Calculated properties

We ran rev-vdW-DF2 on r2SCAN+rVV10 geometries on one H2O molecule in MgSiO3 with an amorphous structure (remark: not checked against measurements; a learned potential made the glass; for the intact gas, which may also react with the glass) and found that its solution energy at the lowest site (from the free gas, negative if bound, median over 5 cells) is -1.20 eV.